Computed values

We ran optB88-vdW on orthorhombic nickel tungstate in Cmmm (↑↓↑↓ spin stacking of (110) planes) and found that its magnetic moment is 0.00 μ_B/atom. When alpha-ferrous sulfate (FM state) is calculated with HSE06, the magnetic moment is 0.67 μ_B/atom. When cubic VFeRu2 in Fm-3m is calculated with PBEsol, the magnetic moment is 1.04 μ_B/atom. When CoNiSi in F-43m (on the lattice of PtNiSi) is calculated with vdW-DF-cx, the magnetic moment is 0.56 μ_B/atom.